Computed values

Calculations on Sb4SeTe5 in P2/m with r2SCAN+D4 (remark: doubtful: the gap is so narrow that the bands may be inverted) yield a harmonic mean of the directional hole effective masses of 0.104 m_e. Calculations on an isolated sheet of Zr2WTiTe8 in C2/m (2L) with DFT-HSE06 yield a calculated band gap of 0.00 eV. With TPSS, we obtain for a neutral vacant Ge site (VGe) (site 2 of 9) in Sn3Ge9Si2 in P1 (relative to the pure elements, supercell of 28 atoms) (remark: doubtful: it includes the strain energy of another functional's geometry) a formation enthalpy of 1.44 eV. With DFT (LDA), we obtain for Te substituting for I in AgCu2I4 in I-4 (1 in 20) (remark: doubtful: it includes the strain energy of another functional's geometry) a ΔE_sub of 1.33 eV.